Simulation summary

When indium-site tungsten (W_{In}) in zinc-blende InP (F-43m) (1 × 10²⁰ cm⁻³ neutral defects, each with 1 unpaired spin) is calculated with r²SCAN + T-matrix and Boltzmann transport (remark: this method missed its lab check; leaves out scattering by the defect's spin or reorientation; sensitive to a small gap between the defect's levels), the lattice thermal conductivity reduction at 300 K is 51 % and the 1/κ_defective − 1/κ_pristine at 300 K is 16 m K/kW.
When silicon-site tungsten (W_{Si}) in 4H-SiC (polytype 4H, Si k-site, defect charge +1, spin S = 1/2, no carrier-phonon scattering, N_def = 1×10²⁰ cm⁻³, orientational average) is calculated with r²SCAN + T-matrix and Boltzmann transport (remark: this method missed its lab check on dopants that give free carriers; the defect's scattering is probably a little low; leaves out scattering by the defect's spin or reorientation; rough, as its electronic state depends on the k-points), the lattice thermal conductivity reduction at 300 K is 72 % and the 1/κ_defective − 1/κ_pristine at 300 K is 6.0 m K/kW.